{"compound": "Hf6CN2", "space_group": "C2/m", "system": "(131) surface", "method": "r2SCAN meta-GGA", "work function φ [eV]": 3.39}
{"compound": "Y2Zn2Te", "space_group": "P-6m2", "system": "(11-24) surface", "method": "r2SCAN meta-GGA", "work function φ [eV]": 3.49}
{"compound": "Co2ZnSi", "space_group": "P4/mmm", "system": "(110) surface", "method": "r2SCAN meta-GGA", "work function φ [eV]": 4.84}
{"compound": "CeTmRu", "space_group": "Pnma", "system": "(001) surface", "method": "r2SCAN meta-GGA", "work function φ [eV]": 2.70}
{"compound": "CoTh3Te2", "space_group": "C2/m", "system": "(021) surface, spin polarization neglected", "method": "r2SCAN meta-GGA", "work function φ [eV]": 3.38}
{"compound": "ErCoSi", "space_group": "Pnma", "system": "(101) surface", "method": "r2SCAN meta-GGA", "work function φ [eV]": 2.96}
{"compound": "EuZn2Sb2", "space_group": "P-3m1", "system": "(10-12) surface", "method": "r2SCAN+rVV10", "work function φ [eV]": 3.99}
{"compound": "NiAs-type MnSb", "space_group": "P63/mmc", "system": "(20-21) surface", "method": "r2SCAN meta-GGA", "work function φ [eV]": 4.36}
{"compound": "Ti6TaRe2", "space_group": "C2/m", "system": "(11-3) surface", "method": "r2SCAN meta-GGA", "work function φ [eV]": 4.50}
{"compound": "TmNbSi", "space_group": "P4/nmm", "system": "(001) surface", "method": "r2SCAN meta-GGA", "work function φ [eV]": 2.50}
{"compound": "LaMg3", "space_group": "Fm-3m", "system": "(311) surface", "method": "r2SCAN+rVV10", "work function φ [eV]": 3.25}
{"compound": "Sc2MgO", "space_group": "R-3m", "system": "(10-14) surface", "method": "DFT (PBEsol)", "work function φ [eV]": 3.34}
{"compound": "NiPd3", "space_group": "Pm-3m", "system": "(211) surface", "method": "r2SCAN meta-GGA", "work function φ [eV]": 4.75}
{"compound": "Hf2B3", "space_group": "Cmcm", "system": "(010) surface", "method": "r2SCAN+rVV10", "work function φ [eV]": 4.08}
{"compound": "LiCu3", "space_group": "I4/mmm", "system": "(213) surface", "method": "r2SCAN meta-GGA", "work function φ [eV]": 3.68}
{"compound": "BaAu2Bi2", "space_group": "P21/m", "system": "(100) surface", "method": "r2SCAN meta-GGA", "work function φ [eV]": 3.83}
{"compound": "ZrS", "space_group": "P63/mmc", "system": "(10-10) surface", "method": "r2SCAN+rVV10", "work function φ [eV]": 3.68}
{"compound": "CdSn2As2", "space_group": "I41/amd", "system": "(116) surface", "method": "r2SCAN+rVV10", "work function φ [eV]": 4.84}
{"compound": "B20 CoSi", "space_group": "P213", "system": "(210) surface, spin polarization neglected", "method": "r2SCAN meta-GGA", "work function φ [eV]": 4.87, "expt.": "CoSi (P213): work function = 4.87 eV (polycrystal)"}
{"compound": "Zr5S2", "space_group": "C2/c", "system": "(510) surface", "method": "r2SCAN+rVV10", "work function φ [eV]": 3.72}
{"compound": "La3Pd4", "space_group": "R-3", "system": "(4-3-11) surface", "method": "r2SCAN+rVV10", "work function φ [eV]": 3.07}
{"compound": "NiCu2", "space_group": "P-3m1", "system": "(01-11) surface, spin polarization neglected", "method": "DFT (PBEsol)", "work function φ [eV]": 5.11}
{"compound": "La4TeS3", "space_group": "P63/mmc", "system": "(10-16) surface", "method": "r2SCAN meta-GGA", "work function φ [eV]": 2.77}
{"compound": "La3Si2O", "space_group": "C2/c", "system": "(010) surface", "method": "r2SCAN+rVV10", "work function φ [eV]": 2.65}
{"compound": "Mg8Tl", "space_group": "I4/mmm", "system": "(301) surface", "method": "r2SCAN meta-GGA", "work function φ [eV]": 3.86}
{"compound": "SrPd4Si4", "space_group": "I4/m", "system": "(001) surface", "method": "r2SCAN meta-GGA", "work function φ [eV]": 4.44}
{"compound": "Sc5Sb2Te2", "space_group": "Cmce", "system": "(011) surface", "method": "r2SCAN+rVV10", "work function φ [eV]": 3.65}
{"compound": "Y3BBr3", "space_group": "I4132", "system": "(100) surface", "method": "r2SCAN meta-GGA", "work function φ [eV]": 2.68}
{"compound": "Hf3C2N", "space_group": "P-3m1", "system": "(10-12) surface", "method": "r2SCAN meta-GGA", "work function φ [eV]": 2.98}
{"compound": "VIr3", "space_group": "Pm-3m", "system": "(110) surface", "method": "r2SCAN meta-GGA", "work function φ [eV]": 4.61}
{"compound": "Sn2Te5", "space_group": "C2/m", "system": "(112) surface", "method": "r2SCAN meta-GGA", "work function φ [eV]": 4.81}
{"compound": "PdCu5Ga2", "space_group": "Pbam", "system": "(021) surface", "method": "r2SCAN meta-GGA", "work function φ [eV]": 4.60}